Simulation summary

## InGaZnO4 in the amorphous state, O atom (bonded to 1 In and 2 Ga at 1.83 to 2.15 Å), sample 6, generated by quenching, no defect introduced
r²SCAN results
remark: such values missed their lab check; a learned potential made the glass
quadrupole coupling C_Q of ¹⁷O: 5.42 MHz
field-gradient asymmetry η: 0.65